## Si(100)-(2×1):Cl with one Cl per dimer atom versus amorphous SiO$_2$ with 4.1 OH nm⁻², initial uptake of Si3H8 with no inhibitor, precursor at 10 Pa
transition-state theory on ωB97M-V//r²SCAN+rVV10 (no better than guessing on published processes) results
remark: r2SCAN+rVV10 missed its lab check on sticking probabilities; first steps on ideal surfaces, not a film's selectivity; one patch of a glass that a learned potential made; the slab has a lower form; this approach missed its lab check on selectivity; uptake on Cl-terminated Si is rough
log10 of the uptake rate on chlorine-terminated silicon relative to SiO$_2$ at 400 °C: -1.2
log10 of the uptake rate on chlorine-terminated silicon relative to SiO$_2$ at 500 °C: -1.1
log10 of the uptake rate on chlorine-terminated silicon relative to SiO$_2$ at 600 °C: -1.0